Simulation summary

At the r2SCAN meta-GGA level, MnFeNi2 (space group I-4m2) (+2.4% biaxial strain in the (001) plane) (remark: not the ground state) shows a magnetic moment per atom of 1.9 μB/atom.